DFT results

Compound  Symmetry  Case  Method  Remark  top zone-centre optical mode [cm-1]
lanthanum yttrium oxide  P3m1  under 2.5 GPa  DFT-PBEsol  without LO-TO splitting  500
B2 ruthenium aluminide  -  -  DFT-PBE  without LO-TO splitting  308